Calculated properties

crystal & symmetry & system & method & result \\
\hline
Ag2Mg2SiO5 & C2 & - & DFT-r2SCAN & formation energy -2.08 eV per atom \\
Y$_6$Fe$_3$Ni & Amm2 & (100) face & DFT-r2SCAN & surface energy 1.17 J/m² \\